Simulation summary

Calculations on TaNb5N6 [P-62m] with PBEsol yield an atomic volume of 10 Å^3/atom.
With r2SCAN+D3(BJ), we obtain for Zr4TeSe7 [P3m1] an atomic volume of 26 Å^3/atom.
With r2SCAN, we obtain for Sn2GeSi [P-4m2] (at 2 GPa) a ΔV/V0 of -3.069 %.
Calculations on Cu2GeSSe2 [Cmc21] (+2.4% (010) biaxial strain, out-of-plane dimension fixed) with MACE-MPA-0 (machine-learned potential) yield a strain energy of 9.574 meV per atom and a mean biaxial stress (tension positive) of 2.864 GPa.
With PBEsol, we obtain for Ta2NbCN2 [Pm] (+3% shear strain between [100] and [010]) (remark: without LO-TO splitting) a highest Γ-point phonon frequency of 741 cm⁻¹.
Calculations on TiSnS2Se2 [Pm] (pressure: 4 GPa) with TM yield a calculated energy band gap of 0.0 eV.
With r2SCAN-L, we obtain for MgCdZnO3 [P-3m1] ([0001] axis strained uniaxially by -2%) a strain energy of 3.060 meV per atom and a uniaxial stress (+ tensile, − compressive) of -4.601 GPa.
Calculations on PbSe2 [Pnnm] with SG4 yield a heat of formation of -0.2 eV per atom.
With PBEsol, we obtain for LiMgH3 [R3c] (+2.25% shear, axes [11-20] and [1-100]) a total (electronic + ionic) dielectric constant of 11.
Calculations on CdNi2Ga [P4/mmm] with r2SCAN yield an in-plane ρλ product of 7.800 10⁻¹⁶ Ω m² and a ρλ figure of merit for c-axis transport of 9.305 10⁻¹⁶ Ω m².
Calculations on NaHgI3 [C2/m] with PBEsol yield a Debye temperature derived from elastic moduli of 76.99 K.
Calculations on Ca3LaAl8 [P3m1] with HSE06 (remark: doubtful: it includes the strain energy of another functional's geometry) yield a heat of formation of -0.4 eV per atom.